- Hf₂TaSiO₈ (space group P4̄m2), 1.5 GPa: DFT (PBE) lattice parameter a 3.514 angstrom, cell parameter along the c axis 10.46 angstrom, crystal density 8.920 g/cm³, avg. NN distance r_NN 1.989 angstrom, average Ta-site bond length (4 nearest neighbors) 1.988 angstrom
- CoPdNi₂Si₈ (space group Cm), 6 GPa: r2SCAN meta-GGA DOS within ~0.4 eV of E_F 0.167 states/eV per atom